Within r2SCAN on HSE06 geometries, the N–Si complex (N$_{O}$–Si$_{Al}$) in α-Al$_2$O$_3$ (No. 167) (spin-1/2 center with charge +1 and roughly C1 symmetry) is found to have a total aluminum spin population of 0.02 electrons, a total nitrogen spin population of 0.80 electrons, a total oxygen spin population of 0.18 electrons and a total silicon spin population of -0.01 electrons. Within r2SCAN on HSE06 geometries, substitutional Fe on the Al site (Fe$_{Al}$) in AlN (-1 charge state, spin-2, near-Cs symmetry) is found to have a total aluminum spin population of 0.09 electrons, a total iron spin population of 3.52 electrons and a total nitrogen spin population of 0.39 electrons.